Computed values

formula; symmetry; case; theory; remark; result
copper at the coincidence-lattice interface between the (001) faces of W and TiN; -; one solute atom per 0.80 nm², matched at 8:9 surface cells, rotated by 45°, TiN strained by -0.2% and -0.2%; DFT-r2SCAN; "this method missed its lab check; an idealized interface, with no sites tried inside the TiN"; "ΔW_sep per solute atom (Rice-Wang), solute on the W fracture surface, negative for embrittlement -0.15 eV; segregation-induced change in ideal work of fracture per unit area, solute ending up on the W fracture surface -0.03 J/m2"
AlN, layered hexagonal, buckling suppressed by constraint, cation-site dopants Ca (16.7%) and Hf (16.7%); -; clamped to the wurtzite phase's (0001) plane at +1% biaxial strain, one quasi-random Al32Ca8Hf8N48 cell; r2SCAN+rVV10; -; "effective coordination number (ECN) of Al 3.5; average bond length l_av of Al 1.878 Å; effective coordination number (ECN) of Ca 4.6; average bond length l_av of Ca 2.219 Å; effective coordination number (ECN) of Hf 4.3; average bond length l_av of Hf 2.056 Å"
Na2Si2O5 (amorphous); -; one N2 molecule; r2SCAN+rVV10; "not checked against measurements; a learned potential made the glass; in some cells a lower path may be missing, or what the saddle joins is unconfirmed, or the barrier is only a lower bound for its path, or one of the path's saddles is unconfirmed, so the barrier may be too low"; "permeation energy barrier ΔE_perm (top of the easiest pathway through the glass, with the free gas as zero), median value for 5 cells 1.39 eV; zero-point-corrected permeation barrier (maximum along the most favorable pathway through the glass, referenced to the isolated gas-phase species, median of 5 simulation cells) 1.45 eV; median diffusion barrier over 5 cells (highest point on the lowest-barrier path through the glass, relative to the lowest-energy site) 1.46 eV; ZPE-corrected E_a for diffusion (energy maximum on the lowest-barrier route through the amorphous solid, relative to the deepest site, median of 5 cells) 1.47 eV"
hydroxylated α-Al2O3(1-102), with 4.1 terminal OH and 4.1 bridging OH per nm², after adsorbing 6.6 HF per nm²; -; 1.22 nm² cell; r2SCAN+rVV10; "a rebuilt layer, which a real surface needn't reach; from a provisional projection; the starting surface has a lower form"; "initial mean ICOHP of intact O–Al backbonds, surface O later bonded to 1 added H -5.54 eV; mean ICOHP of remaining oxygen–aluminum back bonds after the modification at surface O attached to 1 added H -3.97 eV"
cubic PtAl2 (platinum dialuminide); #225; suspended (110)-oriented film, 2.29 nm in thickness,, 11 atomic layers; DFT-r2SCAN; -; electronic density of states at the Fermi energy, N(E_F) 0.394 states/(eV atom)
Si-O hydrolysis step in acidic wet etching of SiO2 (modeled by the Si(OSiH3)2(OH)-OH cluster) with aqueous H3O⁺; -; 3 further explicit waters, etchant at 1 mol/L, associative path; PBE0-D3(BJ)/SMD//B3LYP-D4; "this method missed its lab check; the change with temperature is unreliable; probably too high, as the hydronium must stay beside the bond"; "log10 of the reaction rate per bond in 1/s from the Eyring equation at 80 °C with 1 M etchant 0.3; log10 of the reaction rate per bond in 1/s from the Eyring equation at 160 °C with 1 M etchant 0.9"
HfZrO4 (HZO); #7; Y_Hf, polar orthorhombic phase, Hf and Zr in alternate (001) planes, charge 0, spin 1/2, about C1 symmetry, nucleus: Zr with 7 O at 2.05 to 2.23 Å, 3.16 Å from the atom with the most spin; DFT-HSE06; "a lower, rearranged state exists; the defect's images may have set the spin's place; the isotropic part is numerically unsure by about 3 MHz; the isotropic part lacks core polarization"; isotropic ⁹¹Zr HFCC 3.50 MHz
hexagonal 4H-SiC(0001) with one OH per top-layer Si; -; ordered monolayer of the silanetriol C4H12O3Si (O-H* + R-Si(OH)3 → O-Si(OH)2R* + H2O, R = butyl), 4.88 molecules per nm², 2 per cell; rev-vdW-DF2; "this kind of calculation missed its lab check; on the hexagonally stacked one of this polytype's two terraces; the silanes aren't cross-linked"; d_SAM (top uncoated-surface atom to top adsorbate atom, excl. H) 6.8 Å
a-Ga-Zn-O (cation ratio Ga:Zn = 5:1); -; Ga atom (bonded to 5 O at 1.90 to 1.95 Å), defect-free, quenched sample 5; r2SCAN with semicore states; "such values missed their lab check; a learned potential made the glass"; nuclear quadrupole coupling constant C_Q of ⁷¹Ga 19.6 MHz
m-phase HfO2 (P21/c) containing lanthanum at 6.25% and tantalum at 6.25% of all cations; -; clamped to the polar phase's (001) plane at -2% biaxial strain, in its own lowest orientation, one quasi-random Hf28La2Ta2O64 cell; r2SCAN+rVV10; not checked against measurements; film energy relative to the polar orthorhombic phase (Pca2_1) film -13.0 meV per formula unit
a single Mg adatom at an A step (with a square microfacet) of Ru(0001); -; -; transition-state theory on RPBE with PBEsol's prefactor; the same calculation in r2SCAN+rVV10 missed its lab check on barriers; "Γ_edge per path for hops along the step foot at 25 °C 9.2e+07 s⁻¹; Γ_edge per path for hops along the step foot at 100 °C 8e+08 s⁻¹; Γ_edge per path for hops along the step foot at 250 °C 9.4e+09 s⁻¹; Γ_edge per path for hops along the step foot at 400 °C 3.7e+10 s⁻¹"
near-interface interstitial H atom in the HfO2-on-GaN(0001) stack; -; 1.3 Å into the amorphous HfO2 from interface 1, the Ga face, (0001), of GaN against HfO2, bonded to 1 O at charge +1, bonded to 2 Hf at charge -1, Fermi level at the VBM of GaN, against H2 molecules; DFT-HSE06; "one site in one model; the H stays a proton, with its electrons on the stack's own atoms; not checked against measurements"; E_f (q = 0) 1.25 eV
adsorbed Ta monomer on compressively strained Ti(0001) (1.5%, biaxial); -; -; r2SCAN+rVV10; "not checked against measurements; functionals disagree on its spin"; lowest hopping diffusion barrier 0.022 eV
reaction Rh(C2H4)2(Cp)* → Rh(C2H4)2* + (Cp)* on Rh(211) precovered with 7.9 NH per nm²; -; 1.78 nm² cell; optB88-vdW//rev-vdW-DF2; "the same calculation in rev-vdW-DF2 missed its lab check on clean surfaces' barriers; any barrier to entering the layer is left out"; transition-state energy relative to the gas-phase reactant 0.05 eV
a shorted capacitor of tetragonal (P4mm) PbZr0.5Ti0.5O3 (001) between Ir-ended IrAl(001) electrodes; -; 16 cation planes thick, ending in (Zr,Ti)O2 below and PbO above, ordered alloy, CsCl-type IrAl strained to fit the film, abrupt single-domain model, polarized toward the top interface; r2SCAN+rVV10; "not checked against measurements; the electrode is strained by up to 5.7%"; "out-of-plane polarisation P_⊥ (film-centre structure, zero field) 84.7 μC/cm²; relative change in out-of-plane lattice spacing from bulk to film center at the same in-plane lattice 0.1 %"
neutral aqueous hydrolysis of Al(OH)2(H2O)–PH2 (a cluster mimicking AlP) at the Al–P bond; -; 3 further explicit waters, in pure water, hydrolysis; DLPNO-CCSD(T)/CBS//B3LYP-D4 plus ωB97M-V/SMD solvation; "this method missed its lab check; includes the metal's uptake of water; the metal may hold too few waters"; "Gibbs free energy of association of the separated reactants into the reactant complex at 25 °C -10.9 kJ/mol; ΔG(TS) relative to separated reactants (Al–P bond breaking, H transfer, 25 °C) 40.5 kJ/mol; Gibbs free energy of the product complex relative to the separated reactants at 25 °C -82.5 kJ/mol"